According to ωB97M-V/SMD//B3LYP-D4, the oxidation of the Si–C bond in Si(OH)<sub>2</sub>F-CH<sub>3</sub> (a cluster model of a low-k organosilicate dielectric) by aqueous H<sub>2</sub>SO<sub>5</sub> (1 mol dm⁻³ preassociated etchant, 3 further water molecules treated explicitly, oxidation in more than one elementary step) (remark: this method missed its lab check; in ωB97M-V/SMD it lies below a neighboring minimum, so is no barrier from that side) has a free energy of activation from the separated reactants to the first transition state at 25 °C (Si–O bond formation with 2 hydrogen transfers) of 60.8 kJ mol⁻¹.
At the ωB97M-V/C-PCM//B3LYP-D4 level, the etch reaction of Si(SiH<sub>3</sub>)<sub>3</sub>-SiH<sub>3</sub> with NH<sub>4</sub>⁺/F⁻ (silicon cluster model, Si-Si bond breaking, aqueous) (reactants plus 3 explicit H2O, preformed etchant complex conc. 1 M, direct non-adduct route) (remark: this method missed its lab check; no saddle was found, so a constrained structure stands in for it) shows a Gibbs free energy change from the isolated reactants to the first transition state, where the silicon–fluorine bond forms and the silicon–silicon bond breaks, at 25 °C of 135.1 kJ mol⁻¹.
According to ωB97M-V/SMD//B3LYP-D4, aqueous HF<sub>2</sub>⁻ attack on the Si-H bond of Si(SiH<sub>3</sub>)F<sub>2</sub>-H, a cluster model of silicon, in the presence of NH<sub>4</sub>⁺ (microsolvated by 3 additional H2O, c(preassociated etchant) = 1 mol/L, associative path) (remark: this method missed its lab check; no saddle was found, so a constrained structure stands in for it) has a Gibbs free energy of the first transition state (Si-F bond formation) relative to the separated reactants at 25 °C of 31.0 kJ mol⁻¹.
At the LC-ωPBE-D3(BJ)/SMD//B3LYP-D4 level, Ge-Ge bond cleavage in Ge(GeH<sub>3</sub>)<sub>2</sub>F-GeH<sub>3</sub> (a cluster model of germanium) by OH⁻ in aqueous solution (explicit solvation by 3 further H2O, 1 mol dm⁻³ etchant, by an associative mechanism) (remark: this method missed its lab check; no saddle was found, so a constrained structure stands in for it) shows a Gibbs free energy of the first transition state (Ge-O bond formation) relative to the separated reactants at 25 °C of 29.6 kJ mol⁻¹ and a ΔG(TS2, Ge–Ge cleavage) vs. separated reactants at 25 °C of 93.1 kJ mol⁻¹.
According to PBE0-D3(BJ)/SMD//B3LYP-D4, the breaking of the Ge-Si bond in a cluster model of SiGe, GeH(SiH<sub>3</sub>)(OH)-SiH<sub>3</sub>, on reaction with NH<sub>2</sub>O⁻ in the aqueous phase (reactants plus 3 explicit H2O, etchant conc. 1 M, direct non-adduct route) (remark: this method missed its lab check; no saddle was found, so a constrained structure stands in for it) has a TS1 Gibbs energy minus the sum of the isolated reactant Gibbs energies (Ge-O formation, Ge-Si scission, T = 25 °C) of 89.2 kJ mol⁻¹.
At the ωB97M-V/C-PCM//B3LYP-D4 level, the wet chemical oxidation of the In-P bond in InP (cluster model In(OH)<sub>2</sub>(H<sub>2</sub>O)-PH<sub>2</sub>) by aqueous H<sub>2</sub>O<sub>2</sub> (reactants plus 2 explicit H2O, etchant conc. 1 M, multistep oxidative route) (remark: this method missed its lab check; probably too high, as this functional overestimates saddles with a long O-O bond; includes the metal's uptake of water; the metal may hold too few waters) shows a Gibbs energy of the first transition state relative to the separated reactants (P-O forms, O-O breaks and H transfer, 25 °C) of 103.4 kJ/mol.
At the LC-ωPBE-D3(BJ)/SMD//B3LYP-D4 level, aqueous-phase rupture of the Ge–Si linkage in GeH(OH)<sub>2</sub>-SiH<sub>3</sub>, a cluster mimicking SiGe, by HF<sub>2</sub>⁻ in the presence of NH<sub>4</sub>⁺ (microsolvated by 3 additional H2O, c(preassociated etchant) = 1 mol/L, associative path) (remark: this method missed its lab check; no saddle was found, so a constrained structure stands in for it) shows a Gibbs free energy of the first transition state (Ge-F bond formation) relative to the separated reactants at 25 °C of 54.3 kJ mol⁻¹.
According to ωB97M-V/SMD//B3LYP-D4, attack of H<sub>2</sub>O<sub>2</sub> on the oxidized hafnium nitride surface model Hf(OH)<sub>3</sub>-NHHf(OH)<sub>3</sub> in water that cleaves Hf–N and leaves O–O intact (3 additional explicit waters, etchant concentration 1 mol/L, via initial coordination of the entering group to the metal) (remark: this method missed its lab check; includes the metal's uptake of water; the metal may hold too few waters; forms with a further bridge, which can be much lower, were left out) has a Gibbs free energy of the first transition state (Hf-O bond formation) relative to the separated reactants at 25 °C of -141.8 kJ mol⁻¹, a free energy of intermediate 2, with the bond unbroken and a new non-aqua ligand on the metal centre, relative to the isolated reactants at 25 °C of -189.9 kJ mol⁻¹, a G(INT3) − G(separated reactants) at 25 °C with the bond intact and a new non-water group bound to the metal of -189.5 kJ mol⁻¹ and a ΔG‡ of TS4 (Hf–N bond scission) measured from the separated reactants at 25 °C of -121.3 kJ mol⁻¹.
At the PBE0-D3(BJ)/SMD//B3LYP-D4 level, rupture of the Si-C bond between SiF<sub>3</sub> and CH=CH<sub>2</sub> by OH⁻ in water (a cluster model of low-k, pristine or post-plasma) (explicit solvation by 3 further H2O, 1 mol dm⁻³ etchant, by an associative mechanism) (remark: this method missed its lab check; no saddle was found, so a constrained structure stands in for it; in ωB97M-V/SMD it lies below a neighboring minimum, so is no barrier from that side) shows a G(TS1) − G(separated reactants) for Si–O bond formation with H transfer at 25 °C of 34.9 kJ mol⁻¹.
At the r²SCAN-D4/SMD//B3LYP-D4 level, Si–H bond scission by F⁻(aq) in the silicon model cluster SiH(SiH<sub>3</sub>)F–H (explicit solvation by 3 further H2O, 1 mol dm⁻³ etchant, by an associative mechanism) (remark: this method missed its lab check; no saddle was found, so a constrained structure stands in for it) shows a Gibbs free energy of the first transition state (Si-F bond formation) relative to the separated reactants at 25 °C of 28.9 kJ mol⁻¹.
According to ωB97M-V/SMD//B3LYP-D4, Si-H scission by NH<sub>2</sub>O⁻ (aq., Si(GeH<sub>3</sub>)<sub>3</sub>-H cluster for SiGe) (explicit solvation by 3 further H2O, 1 mol dm⁻³ etchant, by an associative mechanism) (remark: this method missed its lab check; the vibrations don't confirm a saddle) has a Gibbs free energy of the first transition state (Si-O bond formation) relative to the separated reactants at 25 °C of 32.7 kJ mol⁻¹.
According to r²SCAN-D4/SMD//B3LYP-D4, Hf–O rupture in Hf(OH)<sub>3</sub>–OTi(OH)<sub>3</sub> by O–O-retaining H<sub>2</sub>O<sub>2</sub> in aqueous medium (cluster model, doped or mixed HfO<sub>2</sub>) (3 additional explicit waters, etchant concentration 1 mol/L, via initial coordination of the entering group to the metal) (remark: this method missed its lab check; includes the metal's uptake of water; the metal may hold too few waters; forms with a further bridge, which can be much lower, were left out) has a Gibbs free energy of the first transition state (Hf-O bond formation) relative to the separated reactants at 25 °C of -27.3 kJ mol⁻¹, a Gibbs free energy at 25 °C of intermediate Int1 (after the metal binds a new ligand other than water, before bond cleavage) referenced to the infinitely separated reactants of -51.0 kJ mol⁻¹, a G(TS2) − G(separated reactants) for H transfer at 25 °C of -53.6 kJ mol⁻¹, a free energy of intermediate 2, with the bond unbroken and a new non-aqua ligand on the metal centre, relative to the isolated reactants at 25 °C of -68.8 kJ mol⁻¹ and a Gibbs free energy of TS3 (2 H transfers) relative to the separated reactants at 25 °C of -40.5 kJ mol⁻¹.
According to ωB97M-V/SMD//B3LYP-D4, the aqueous oxidation of the Si-Si bond of SiH3-SiH3 (a cluster model of silicon) by H2O2 (4 further explicit waters, etchant at 1 mol/L, multistep oxidation) (remark: this method missed its lab check; in ωB97M-V/SMD it lies below a neighboring minimum, so is no barrier from that side) has a free energy of activation from the separated reactants to the first transition state at 25 °C (Si–O bond formation with 2 hydrogen transfers) of 89.4 kJ mol⁻¹.
At the DLPNO-CCSD(T)/CBS//B3LYP-D4 plus ωB97M-V/SMD solvation level, the aqueous cleavage of the Si-O bond of SiH(CH3)2-OSiH3 (a cluster model of a silylated oxide or low-k film) by acid hydrolysis with H3O⁺ (3 further explicit waters, etchant at 1 mol/L, associative path) (remark: this method missed its lab check; in ωB97M-V/SMD it lies below a neighboring minimum, so is no barrier from that side; probably too high, as the hydronium must stay beside the bond) shows a free energy of activation from the separated reactants to the first transition state at 25 °C (Si–O bond formation with 2 hydrogen transfers) of 89.0 kJ mol⁻¹ and a ΔG‡(TS2) with respect to the separated reactants for Si–O bond scission at 25 °C of 72.8 kJ mol⁻¹.
At the r²SCAN-D4/SMD//B3LYP-D4 level, the splitting of the Ti–N bond of Ti(OH)<sub>3</sub>-NHTi(OH)<sub>3</sub> (a molecular model of the oxidised surface of titanium nitride) on reaction with HBr in water (3 more waters included explicitly, 1 mol dm⁻³ etchant with its components already associated, metal first takes up the new ligand) (remark: this method missed its lab check; includes the metal's uptake of water; the metal may hold too few waters; forms with a further bridge, which can be much lower, were left out) shows a Gibbs free energy of the first transition state (Ti-Br bond formation) relative to the separated reactants at 25 °C of -42.3 kJ mol⁻¹, a relative free energy of the pre-cleavage intermediate carrying a new non-aqua ligand on the metal (25 °C, sum of isolated reactants set to zero) of -48.1 kJ mol⁻¹ and a G<sub>rel</sub> of the product complex (25 °C, reference: infinitely separated reactants) of -103.5 kJ mol⁻¹.
At the r²SCAN-D4/SMD//B3LYP-D4 level, the aqueous cleavage of the Ge-Ge bond of Ge(GeH3)(OH)F-GeH3 (a cluster model of germanium) by HF (3 further explicit waters, etchant at 1 mol/L, associative path) (remark: this method missed its lab check; in ωB97M-V/SMD it lies below a neighboring minimum, so is no barrier from that side) shows a G(TS1) − G(separated reactants) for Ge–F bond formation with H transfer at 25 °C of 24.5 kJ mol⁻¹ and a G(TS3, H transfer) − G(isolated reactants) at 25 °C of 113.4 kJ mol⁻¹.
At the ωB97M-V/C-PCM//B3LYP-D4 level, the aqueous cleavage of the Si-Si bond of Si(OSiH3)2(SiH3)-SiH3 (a cluster model of silicon under its native oxide) by F⁻ (explicit solvation by 3 further H2O, 1 mol dm⁻³ etchant, by an associative mechanism) (remark: this method missed its lab check; no saddle was found, so a constrained structure stands in for it; in ωB97M-V/SMD it lies below a neighboring minimum, so is no barrier from that side) shows a Gibbs free energy of the first transition state (Si-F bond formation) relative to the separated reactants at 25 °C of 20.1 kJ mol⁻¹.
According to r²SCAN-D4/SMD//B3LYP-D4, Si-Si bond cleavage in Si(SiH<sub>3</sub>)(OH)<sub>2</sub>-SiH<sub>3</sub> (a cluster model of silicon) by HF<sub>2</sub>⁻ in aqueous solution (associative path, 1 extra explicit water, 1 M etchant) (remark: this method missed its lab check; the vibrations don't confirm a saddle; with so few waters the separated reactants lie too high, so the etchant seems too reactive) has a Gibbs free energy of the first transition state (Si-F bond formation) relative to the separated reactants at 25 °C of 39.4 kJ mol⁻¹.
At the PBE0-D3(BJ)/SMD//B3LYP-D4 level, the Si–Si bond-breaking reaction of F⁻ with SiF<sub>3</sub>-Si(SiH<sub>3</sub>)(GeH<sub>3</sub>)<sub>2</sub>, a cluster model for SiGe, in water (explicit solvation by 3 further H2O, 1 mol dm⁻³ etchant, by an associative mechanism) (remark: this method missed its lab check; no saddle was found, so a constrained structure stands in for it) shows a Gibbs free energy of the first transition state (Si-F bond formation) relative to the separated reactants at 25 °C of 35.3 kJ mol⁻¹.
At the ωB97M-V/C-PCM//B3LYP-D4 level, the aqueous cleavage of the Si-O bond of Si(OH)F2-OSi(OH)3 (a cluster model of SiO2) by OH⁻ with N(CH3)4⁺ (3 further explicit waters, etchant at 1 mol/L, its parts already together, associative path) (remark: this method missed its lab check; in ωB97M-V/SMD it lies below a neighboring minimum, so is no barrier from that side) shows a Gibbs free energy of the first transition state (Si-O bond formation) relative to the separated reactants at 25 °C of -25.8 kJ mol⁻¹.
At the PBE0-D3(BJ)/SMD//B3LYP-D4 level, aq. HO<sub>2</sub>⁻ oxidation of Si(GeH<sub>3</sub>)(OH)<sub>2</sub>-GeH<sub>3</sub> (Si-Ge bond, cluster model for SiGe) (reactants plus 2 explicit H2O, etchant conc. 1 M, multistep oxidative route) (remark: this method missed its lab check; no saddle was found, so a constrained structure stands in for it) shows a Gibbs free energy of the first transition state (Si-O bond formation) relative to the separated reactants at 25 °C of 25.9 kJ mol⁻¹.
According to ωB97M-V/SMD//B3LYP-D4, the aqueous cleavage of the Si-O bond of Si(CH3)(OH)2-OSiH3 (a cluster model of a low-k organosilicate) by water (helped by acetic acid) (explicit solvation by 3 further H2O, 1 mol dm⁻³ etchant, by an associative mechanism) (remark: this method missed its lab check; in ωB97M-V/SMD it lies below a neighboring minimum, so is no barrier from that side) has a Gibbs free energy of the first transition state (Si-O bond formation) relative to the separated reactants at 25 °C of 66.4 kJ mol⁻¹.
At the ωB97M-V/C-PCM//B3LYP-D4 level, the aqueous oxidation of the Si-Ge bond of Si(OH)2-Ge on an edge of a ten-atom cage cut from silicon and capped with H, as on a (100) face, with Si elsewhere (a cluster model of SiGe) by H2O2 (reactants plus 3 explicit H2O, etchant conc. 1 M, multistep oxidative route) (remark: this method missed its lab check; in ωB97M-V/SMD it lies below a neighboring minimum, so is no barrier from that side) shows a G(TS1) − G(separated reactants) for Si–O bond formation with H transfer at 25 °C of 62.8 kJ mol⁻¹.
At the DLPNO-CCSD(T)/CBS//B3LYP-D4 plus ωB97M-V/SMD solvation level, the aqueous oxidation of the Si-H bond of Si(SiH3)3-H (a cluster model of silicon) by HO2⁻ (no further explicit waters, etchant at 1 mol/L, multistep oxidation) (remark: this method missed its lab check; no saddle was found, so a constrained structure stands in for it; in ωB97M-V/SMD it lies below a neighboring minimum, so is no barrier from that side; with so few waters the separated reactants lie too high, so the etchant seems too reactive) shows a Gibbs free energy of the first transition state (Si-O bond formation) relative to the separated reactants at 25 °C of 27.5 kJ mol⁻¹.
According to PBE0-D3(BJ)/SMD//B3LYP-D4, the aqueous cleavage of the Si-Si bond of Si(SiH3)F2-SiH3 (a cluster model of silicon) by HF2⁻ (no further explicit waters, etchant at 1 mol/L, associative path) (remark: this method missed its lab check; no saddle was found, so a constrained structure stands in for it; in ωB97M-V/SMD it lies below a neighboring minimum, so is no barrier from that side; with so few waters the separated reactants lie too high, so the etchant seems too reactive) has a Gibbs free energy of the first transition state (Si-F bond formation) relative to the separated reactants at 25 °C of 24.5 kJ mol⁻¹.
At the r²SCAN-D4/SMD//B3LYP-D4 level, the H<sub>3</sub>PO<sub>4</sub>-assisted aqueous hydrolysis of the Si-Si bond of Si(OH)F-Si on a cage edge, in a ten-atom silicon cluster model capped with H mimicking a (100) face (explicit solvation by 3 further H2O, 1 mol dm⁻³ etchant, by an associative mechanism) (remark: this method missed its lab check; in ωB97M-V/SMD it lies below a neighboring minimum, so is no barrier from that side) shows a G(TS1) − G(separated reactants) for Si–O bond formation with H transfer at 25 °C of 66.2 kJ mol⁻¹.
According to ωB97M-V/SMD//B3LYP-D4, the aqueous cleavage of the Si-H bond of Si-H on the dimer of a nine-atom cage cut from Si(100) and capped with H (a cluster model of silicon) by HF2⁻ with NH4⁺ (microsolvated by 3 additional H2O, c(preassociated etchant) = 1 mol/L, associative path) (remark: this method missed its lab check; the vibrations don't confirm a saddle) has a free energy of activation from the separated reactants to the first transition state at 25 °C (Si–F bond formation with 2 hydrogen transfers) of 81.8 kJ mol⁻¹.
According to ωB97M-V/SMD//B3LYP-D4, Si(OH)F<sub>2</sub>-OH(aq) hydrolysis via Si–O scission (model with 3 extra explicit waters, reacting associatively in pure water) (remark: this method missed its lab check; the vibrations don't confirm a saddle) has a Gibbs free energy of the first transition state (Si-O bond formation) relative to the separated reactants at 25 °C of 25.2 kJ mol⁻¹ and a ΔG‡ of TS4 (Si–O bond scission) measured from the separated reactants at 25 °C of 24.6 kJ mol⁻¹.
At the r²SCAN-D4/SMD//B3LYP-D4 level, the breaking of the Ga-As bond in a cluster model of GaAs, Ga(OH)<sub>2</sub>(H<sub>2</sub>O)-AsH<sub>2</sub>, on reaction with OH⁻ in the aqueous phase (1 M etchant, no further explicit water, hydrolysis) (remark: this method missed its lab check; includes the metal's uptake of water; the metal may hold too few waters; with so few waters the separated reactants lie too high, so the etchant seems too reactive) shows a TS1 Gibbs energy minus the sum of the isolated reactant Gibbs energies (Ga-O formation, Ga-As scission, T = 25 °C) of -6.5 kJ mol⁻¹.
At the ωB97M-V/C-PCM//B3LYP-D4 level, Si-Si bond cleavage in SiH<sub>2</sub>(SiH<sub>3</sub>)-SiH<sub>3</sub> (a cluster model of silicon) by OH⁻ in aqueous solution (associative path, 1 extra explicit water, 1 M etchant) (remark: this method missed its lab check; the vibrations don't confirm a saddle; with so few waters the separated reactants lie too high, so the etchant seems too reactive) shows a Gibbs free energy of the first transition state (Si-O bond formation) relative to the separated reactants at 25 °C of 20.7 kJ mol⁻¹.
At the ωB97M-V/SMD//B3LYP-D4 level, Ge-Ge bond cleavage by F⁻ in the germanium cluster model GeH<sub>2</sub>(GeH<sub>3</sub>)-GeH<sub>3</sub> in water (1 further explicit water, etchant at 1 mol/L, direct path with no adduct) (remark: this method missed its lab check; no saddle was found, so a constrained structure stands in for it; in ωB97M-V/SMD it lies below a neighboring minimum, so is no barrier from that side; with so few waters the separated reactants lie too high, so the etchant seems too reactive) shows a Gibbs free energy change from the isolated reactants to the first transition state, where the germanium–fluorine bond forms and the germanium–germanium bond breaks, at 25 °C of 93.4 kJ mol⁻¹.
According to ωB97M-V/C-PCM//B3LYP-D4, HF-mediated aqueous Si-O bond scission in SiH(CH<sub>3</sub>)<sub>2</sub>-OSiH<sub>3</sub>, modelling a silylated oxide or a low-k film (explicit solvation by 3 further H2O, 1 mol dm⁻³ etchant, by an associative mechanism) (remark: this method missed its lab check; in ωB97M-V/SMD it lies below a neighboring minimum, so is no barrier from that side) has a free energy of activation from the separated reactants to the first transition state at 25 °C (Si–F bond formation with 2 hydrogen transfers) of 89.5 kJ mol⁻¹.